Compound	Theory	Remark	Result
one H sitting in an O vacancy of amorphous Ga-Sn oxide having Ga:Sn = 1:1	HSE06 hybrid DFT	a learned potential made the glass; not checked against measurements; the RPA puts such levels lower in energy; some of its traps are shallow in r2SCAN, and may ionise in a larger cell; at some sites another trap is over 1 eV lower	std. dev. of the charge-state transition level ε(+1/-1) over sites 0.36 eV; σ of ε(+1/-1) over sites, after any downhill hop at each charge 0.46 eV
H interstitial in amorphous In-Ga-Sn-O (In:Ga:Sn = 1:1:1)	HISS	a learned potential made the glass; not checked against measurements; some of its traps are shallow in r2SCAN, and may ionise in a larger cell	std. dev. of the charge-state transition level ε(+1/-1) over sites 0.28 eV; σ of ε(+1/-1) over sites, after any downhill hop at each charge 0.28 eV
substitutional Cl on the O site in amorphous Ga-Zn-O (Ga:Zn = 1:1)	r2SCAN meta-GGA	a learned potential made the glass; not checked against measurements; some of its traps are shallow in r2SCAN, and may ionise in a larger cell	std. dev. of the charge-state transition level ε(+1/-1) over sites 0.21 eV
substitutional Cl on the O site in amorphous In-Ga-O (In:Ga = 1:5)	HSE06 (relaxed in HSE06)	a learned potential made the glass; not checked against measurements; some of its traps are shallow in r2SCAN, and may ionise in a larger cell	std. dev. of the charge-state transition level ε(+1/-1) over sites 0.34 eV
an O vacancy holding one H in amorphous Ga-Sn-Zn oxide (Ga:Sn:Zn = 1:2:4)	HSE06 hybrid DFT	a learned potential made the glass; not checked against measurements; the RPA puts such levels lower in energy; some of its traps are shallow in r2SCAN, and may ionise in a larger cell; at some sites another trap is over 1 eV lower	std. dev. of the charge-state transition level ε(+1/-1) over sites 0.23 eV; σ of ε(+1/-1) over sites, after any downhill hop at each charge 0.28 eV
interstitial H in amorphous In-Al-Zn oxide (In:Al:Zn = 3:1:2)	HISS	a learned potential made the glass; not checked against measurements; some of its traps are shallow in r2SCAN, and may ionise in a larger cell	std. dev. of the charge-state transition level ε(+1/-1) over sites 0.25 eV; σ of ε(+1/-1) over sites, after any downhill hop at each charge 0.22 eV
interstitial O in amorphous In-Ga-O with an In/Ga atomic ratio of 1/1	HSE06 (relaxed in HSE06)	a learned potential made the glass; not checked against measurements, and a related check on crystals missed	std. dev. of the charge-state transition level ε(0/-2) over sites 0.21 eV; intersite standard deviation of the height of the (0/-2) level above the top of the valence band 0.22 eV; intersite standard deviation of the height of the (0/-1) level above the top of the valence band 0.32 eV
O vacancy in amorphous In2O3 (in cells of 150 atoms)	r2SCAN meta-GGA	a learned potential made the glass; not checked against measurements; the RPA puts such levels lower in energy; leaves out sites that trap nothing; some of its traps are shallow in r2SCAN, and may ionise in a larger cell	std. dev. of the charge-state transition level ε(+2/0) over sites 0.32 eV; σ of ε(+2/0) over sites, after any downhill hop at each charge 0.21 eV
one H sitting in an O vacancy of amorphous In-Si oxide having In:Si = 14:1	HSE06 hybrid DFT	a learned potential made the glass; not checked against measurements; the RPA puts such levels lower in energy; some of its traps are shallow in r2SCAN, and may ionise in a larger cell; leaves out sites that trap nothing; at some sites another trap is over 1 eV lower	std. dev. of the charge-state transition level ε(+1/-1) over sites 0.39 eV; σ of ε(+1/-1) over sites, after any downhill hop at each charge 0.45 eV
an O vacancy holding one H in amorphous In-W oxide (In:W = 5:1)	HSE06 (relaxed in HSE06)	a learned potential made the glass; not checked against measurements; the RPA puts such levels lower in energy; single trapped electrons weren't searched, and may be lower in hybrids; some of its traps are shallow in r2SCAN, and may ionise in a larger cell	std. dev. of the charge-state transition level ε(+1/-1) over sites 0.19 eV
substitutional N on the O site in amorphous Ga-Zn-O (Ga:Zn = 1:2)	HISS	a learned potential made the glass; not checked against measurements, and a related check on crystals missed; a single hole may be bound too weakly	std. dev. of the charge-state transition level ε(+1/0) over sites 0.42 eV; std. dev. of the charge-state transition level ε(0/-1) over sites 0.40 eV; intersite standard deviation of the height of the (+1/0) level above the top of the valence band 0.43 eV; intersite standard deviation of the height of the (0/-1) level above the top of the valence band 0.43 eV